Computed values

PBEsol run on SrScAg2 (P4/mmm) (remark: doubtful: the average over energy may be far from the value at the Fermi level itself, and can even change the other way) finished: N(E) within ~0.2 eV of EF = 0.814 states/eV per atom